[r2SCAN+rVV10 with HSE06 band edges] R-3m B(01-12) on Fm-3m CaO(100): valence offset (film less substrate) = 3.53 eV, conduction offset (film less substrate) = 0.28 eV